DFT results

| compound | case | theory | remark | interaction energy at a separation of 0.35 Å [eV] | interaction energy at a separation of 0.4 Å [eV] | interaction energy at a separation of 0.45 Å [eV] | interaction energy at a separation of 0.5 Å [eV] | interaction energy at a separation of 0.6 Å [eV] | interaction energy at a separation of 0.7 Å [eV] |
|---|---|---|---|---|---|---|---|---|---|
| isolated Co⁰–Os⁰ atom pair | lowest potential curve found, separated-atom asymptote set to zero | scalar-relativistic ωB97M-V | not checked against measurements | 7346.4 | 4956.5 | 3459.6 | 2481.6 | 1330.2 | 720.0 |